{"formula": "orthorhombic Si2N2O", "sg": "No. 36", "case": "vacant O site", "xc": "PBE0", "metastable transition level above valence band (+2/+1) [eV]": 2.07, "metastable transition level above valence band (+1/0) [eV]": 1.37}
{"formula": "HfZrO4", "sg": "Pc", "case": "Y on Hf's site next to Y on Hf's site, an ordered alloy", "xc": "DFT (r2SCAN)", "metastable transition level above valence band (0/-1) [eV]": 0.06, "metastable transition level above valence band (-1/-2) [eV]": 0.17}
{"formula": "zinc-blende GaAs", "sg": "No. 216", "case": "complex formed by substitutional O on the As site and substitutional Sn on the Ga site", "xc": "hybrid DFT (HSE06)", "metastable transition level above valence band (+2/+1) [eV]": 0.27, "metastable transition level below conduction band (+2/+1) [eV]": 1.08, "metastable transition level above valence band (+1/0) [eV]": 0.16, "metastable transition level below conduction band (+1/0) [eV]": 1.19}
{"formula": "ZnTe", "sg": "F-43m", "case": "P on Te's site next to a vacancy of Te", "xc": "hybrid DFT (HSE06)", "remark": "the host may rearrange around P_Te–v_Te(-1); P_Te–v_Te can rearrange into a lower defect", "metastable transition level above valence band (0/-1) [eV]": 0.80, "metastable transition level below conduction band (0/-1) [eV]": 1.43}
{"formula": "ZrSiO4", "sg": "I41/amd", "case": "Al on Si's site next to P on Si's site", "xc": "DFT (r2SCAN)", "metastable transition level above valence band (0/-1) [eV]": 5.26, "metastable transition level above valence band (-1/-2) [eV]": 4.75}
{"formula": "c-Si", "case": "complex formed by substitutional Pt and substitutional S", "xc": "DFT (r2SCAN)", "metastable transition level above valence band (-1/-2) [eV]": 0.77}
{"formula": "Cu2O", "sg": "Pn-3m", "case": "Cl on O's site", "xc": "DFT (r2SCAN)", "metastable transition level above valence band (+1/0) [eV]": 0.02}
{"formula": "alpha-quartz SiO2", "sg": "No. 154", "case": "oxygen divacancy", "xc": "DFT (r2SCAN)", "remark": "v_O–v_O(+2) may not be converged", "metastable transition level above valence band (+3/+2) [eV]": 0.46, "metastable transition level above valence band (+2/+1) [eV]": 2.64}
{"formula": "baddeleyite (ZrO2)", "case": "complex formed by substitutional Ge on the Zr site and substitutional Ta on the Zr site", "xc": "hybrid DFT (HSE06)", "metastable transition level above valence band (+1/0) [eV]": 3.84, "metastable transition level below conduction band (+1/0) [eV]": 1.36, "metastable transition level above valence band (0/-1) [eV]": 3.32, "metastable transition level below conduction band (0/-1) [eV]": 1.89}
{"formula": "beta-Ga2O3", "case": "complex formed by substitutional C on the O site and substitutional Hf on the Ga site", "xc": "hybrid DFT (HSE06)", "remark": "the host may rearrange around C_O–Hf_Ga(+3)", "metastable transition level above valence band (+4/+3) [eV]": 1.87, "metastable transition level below conduction band (+4/+3) [eV]": 2.31}
{"formula": "InGaZnO4", "sg": "P2/m", "case": "N on O's site next to a vacancy of Ga, an ordered alloy", "xc": "DFT (r2SCAN)", "remark": "the host may rearrange around N_O–v_Ga(+2)", "metastable transition level above valence band (+3/+2) [eV]": -0.31}
{"formula": "beta-Si3N4", "case": "complex formed by substitutional B on the Si site and a vacant N site", "xc": "hybrid DFT (HSE06)", "remark": "B_Si–v_N(-2) has rearranged away from the named sites", "metastable transition level above valence band (-1/-2) [eV]": 4.53, "metastable transition level below conduction band (-1/-2) [eV]": 1.25}
{"formula": "ferroelectric orthorhombic HfO2", "case": "substitutional W on the Hf site", "xc": "DFT (r2SCAN)", "remark": "some electrons of W_Hf(-6) may be the host's own; W_Hf(-6) may not be converged; the host may rearrange around W_Hf(-6)", "metastable transition level above valence band (-5/-6) [eV]": 4.97}
{"formula": "wurtzite GaN", "case": "complex formed by substitutional P on the N site and F at an interstitial site", "xc": "hybrid DFT (HSE06)", "metastable transition level above valence band (+3/+2) [eV]": 1.19, "metastable transition level below conduction band (+3/+2) [eV]": 2.00, "metastable transition level above valence band (+2/+1) [eV]": 0.70, "metastable transition level below conduction band (+2/+1) [eV]": 2.50, "metastable transition level above valence band (+1/0) [eV]": 1.78, "metastable transition level below conduction band (+1/0) [eV]": 1.42}
{"formula": "sapphire (Al2O3)", "case": "complex formed by substitutional Ge on the Al site and substitutional Ge on the Al site", "xc": "DFT (r2SCAN)", "metastable transition level above valence band (+2/+1) [eV]": 4.55, "metastable transition level above valence band (+1/0) [eV]": 3.98, "metastable transition level above valence band (0/-1) [eV]": 5.63, "metastable transition level above valence band (-1/-2) [eV]": 4.92, "metastable transition level above valence band (-2/-3) [eV]": 7.17}
{"formula": "α-quartz GeO2", "case": "complex formed by substitutional P on the Ge site and a vacant Ge site", "xc": "DFT (r2SCAN)", "remark": "P_Ge–v_Ge can rearrange into a lower defect", "metastable transition level above valence band (-1/-2) [eV]": 3.55}